{"formula": "polar orthorhombic (Pca21) ZrO2 with Er on 6.25% of the cation sites and compensating vacancies on 1.56% of the O sites", "case": "(001) film at -2% biaxial strain, one quasi-random Zr30Er2O63 cell, uniform polarization reversal through the tetragonal structure", "xc": "HSE06 on r2SCAN+rVV10 geometries", "remark": "4f levels left out", "theoretical bandgap energy (at the transition state) [eV]": 5.18}
{"formula": "ZrO2 (polar orthorhombic Pca2₁) doped with Be on 3.12% of the cation sublattice and charge-balanced by vacancies on 1.56% of O sites", "case": "(111) layer, +2% biaxial strain, one quasi-random Zr31BeO63 structure, lowest polarization-inversion path found with no constraint on the path, 32 formula units", "xc": "HSE06 on r2SCAN+rVV10 geometries", "theoretical bandgap energy (at the transition state) [eV]": 5.36}
{"formula": "HfO2 (polar orthorhombic Pca2₁) doped with La on 6.25% of the cation sublattice and charge-balanced by vacancies on 1.56% of O sites", "case": "(111) film, +1% biaxial strain, Hf30La2O63 SQS cell, homogeneous polarization switching via the tetragonal phase", "xc": "HSE06 on r2SCAN+rVV10 geometries", "theoretical bandgap energy (at the transition state) [eV]": 5.01}
{"formula": "zinc-blende AlN doped with 12.5% Mg on the cation sublattice and compensated by 4.17% vacancies on the N sublattice", "case": "fully relaxed, single Al42Mg6N46 SQS", "xc": "DFT-PBEsol", "remark": "the same calculation in HSE06 missed its lab check", "theoretical bandgap energy (counting any defect levels) [eV]": 1.07}
{"formula": "Mg-Zr co-doped h-BN-like AlN (8.33% Mg, 8.33% Zr of cation sites), constrained to be planar", "case": "in-plane lattice fixed to that of wurtzite (0001) at +1% biaxial strain, one Al40Mg4Zr4N48 special quasirandom structure", "xc": "HSE06 on r2SCAN+rVV10 geometries", "remark": "this method missed its lab check", "theoretical bandgap energy (counting any defect levels) [eV]": 2.74}
{"formula": "Ruddlesden-Popper-type Sr4Ti3O10 with barium substituting for 1 of the strontium atoms in 2 formula units", "case": "stress-free, space group Amm2", "xc": "HSE06 on r2SCAN+rVV10 geometries", "remark": "not checked against measurements", "theoretical bandgap energy [eV]": 3.36}
{"formula": "wurtzite AlN co-doped with 12.5% Mg and 12.5% Hf on the cation sublattice, with the dopants restricted to every other basal plane", "case": "no applied stress, Al36Mg6Hf6N48 supercell, polarization reversed uniformly by way of the layered hexagonal phase", "xc": "HSE06 on r2SCAN+rVV10 geometries", "theoretical bandgap energy (at the transition state) [eV]": 2.83}
{"formula": "polar orthorhombic (Pca21) HfO2 with Sn on 6.25% of the cation sites", "case": "(111) film at -2% biaxial strain, one quasi-random Hf30Sn2O64 cell, uniform polarization reversal with oxygen crossing the cation planes, through Pbcm", "xc": "HSE06 on r2SCAN+rVV10 geometries", "theoretical bandgap energy (at the transition state) [eV]": 5.63}
{"formula": "parallel bilayer of Sb2Te3 in AbCaB CaBcA stacking", "case": "site letters run upward through the stack, cations lowercase and anions uppercase", "xc": "rev-vdW-DF2", "remark": "not checked against measurements", "theoretical bandgap energy [eV]": 0.41}
{"formula": "wurtzite GaN with Zn on 16.7% of the cation sites and Ti on 16.7% of the cation sites", "case": "(0001) film at -2% biaxial strain, one quasi-random Ga32Zn8Ti8N48 cell, uniform polarization reversal through the layered hexagonal structure", "xc": "HSE06 on r2SCAN+rVV10 geometries", "theoretical bandgap energy (at the transition state) [eV]": 2.41}
{"formula": "perovskite BaZrO3 with 1 Ba vacancy and 1 O vacancy in 8 formula units", "case": "lowest arrangement found, stress-free, space group Amm2", "xc": "DD-PBE0 on r2SCAN+rVV10 geometries", "remark": "not checked against measurements", "theoretical bandgap energy [eV]": 4.39}
{"formula": "co-substituted antipolar Pbca-Hf0.5Zr0.5O2 with Sc at a cation fraction of 3.12% and F at an anion fraction of 1.56%", "case": "fully relaxed, single Zr16Hf15ScO63F SQS", "xc": "DFT-r2SCAN", "remark": "not checked against measurements", "theoretical bandgap energy (counting any defect levels) [eV]": 4.50}
{"formula": "tetragonal ZrO2:Mg,Nb (P42/nmc, 3.12% Mg and 6.25% Nb relative to all cations)", "case": "fully relaxed, single Zr29Nb2MgO64 SQS", "xc": "HSE06 on r2SCAN+rVV10 geometries", "remark": "not checked against measurements", "theoretical bandgap energy (counting any defect levels) [eV]": 4.97}
{"formula": "bilayer of GaSe-type GaInS2 (S-In-Ga-S from the bottom) on GaSe-type GaInS2 (S-Ga-In-S from the bottom) in AbbA BccB stacking", "case": "site letters run upward through the stack, cations lowercase and anions uppercase", "xc": "optB86b-vdW", "remark": "not checked against measurements", "theoretical bandgap energy [eV]": 1.49}
{"formula": "α-In2Se3-type monolayer Ga2S2Se (S-Ga-S-Ga-Se, bottom to top)", "case": "relaxed from a polar start, tetrahedral metal below and octahedral metal above", "xc": "DFT-r2SCAN", "remark": "not checked against measurements", "theoretical bandgap energy [eV]": 1.44}
{"formula": "Ca-Ti co-doped wurtzite GaN with 16.7% Ca and 16.7% Ti on the cation sites", "case": "(0001) layer, 0% biaxial strain, one quasi-random Ga32Ca8Ti8N48 structure, lowest polarization-inversion path found with no constraint on the path, 48 formula units", "xc": "HSE06 on r2SCAN+rVV10 geometries", "theoretical bandgap energy (at the transition state) [eV]": 2.43}
{"formula": "Hf0.5Zr0.5O2 (polar orthorhombic Pca2₁) doped with Tm on 12.5% of the cation sublattice and charge-balanced by vacancies on 3.12% of O sites", "case": "fully relaxed at zero stress, one Hf14Zr14Tm4O62 special quasirandom structure, uniform switching path that exchanges the polar and spacer layers", "xc": "HSE06 on r2SCAN+rVV10 geometries", "remark": "4f levels left out", "theoretical bandgap energy (at the transition state) [eV]": 5.26}
{"formula": "Ge/Ti co-substituted Pca2₁ ZrO2 (Ge on 6.25% of cation sites, Ti on 6.25% of cation sites)", "case": "fully relaxed, single Zr28Ge2Ti2O64 SQS", "xc": "DFT (LDA)", "remark": "not checked against measurements; the polar phase is strongly distorted", "theoretical bandgap energy (counting any defect levels) [eV]": 3.05}
{"formula": "Mg/Ta co-doped orthorhombic Pbcn Hf0.5Zr0.5O2 with 3.12% Mg and 6.25% Ta on the cation sites", "case": "fully relaxed, single Zr15Hf14Ta2MgO64 SQS", "xc": "DFT-PBEsol", "remark": "not checked against measurements", "theoretical bandgap energy (counting any defect levels) [eV]": 4.18}
{"formula": "(Ca, Sn)-codoped AlN in the rocksalt structure (16.7% and 16.7% of cation sites, respectively)", "case": "fully relaxed, single Al32Ca8Sn8N48 SQS", "xc": "HSE06 on r2SCAN+rVV10 geometries", "remark": "this method missed its lab check", "theoretical bandgap energy (counting any defect levels) [eV]": 3.05}
{"formula": "perovskite-type rubidium niobate", "sg": "Amm2", "xc": "G0W0@PBEsol on r2SCAN+rVV10 geometries", "remark": "not checked against measurements; the perovskite cell is probably only metastable; one mode may be slightly unstable", "theoretical bandgap energy [eV]": 3.93}
{"formula": "Mg-Zr co-doped h-BN-like AlN (16.7% Mg, 16.7% Zr of cation sites), constrained to be planar", "case": "in-plane lattice fixed to that of wurtzite (0001) at +3% biaxial strain, one Al32Mg8Zr8N48 special quasirandom structure", "xc": "r2SCAN+rVV10", "remark": "the same calculation in HSE06 missed its lab check", "theoretical bandgap energy (counting any defect levels) [eV]": 1.05}
{"formula": "aluminum- and vanadium-doped TiO2 anatase (1 Al and 1 V in place of titanium in 16 formula units)", "case": "lowest-energy configuration found, zero stress, space group Pm", "xc": "DD-PBE0 on r2SCAN+rVV10 geometries", "remark": "not checked against measurements", "theoretical bandgap energy [eV]": 3.25}
{"formula": "perovskite BaTiO3:Y,Al (3 Y_Ba + 3 Al_Ti per 8 f.u.)", "case": "one SQS supercell relaxed to zero stress, P1 symmetry", "xc": "HSE06 on r2SCAN+rVV10 geometries", "remark": "not checked against measurements", "theoretical bandgap energy [eV]": 3.68}